Calculated properties

Calculations on 193Ir Mössbauer spectroscopy of orthorhombic IrNi2W (Pmmn) with r²SCAN yield an Ir Mössbauer ΔE_Q of 1.71 mm/s, an iridium electric field gradient (V_zz) of 10.6 ×10²¹ V/m² and an EFG asymmetry parameter η at the Ir site of 0.54.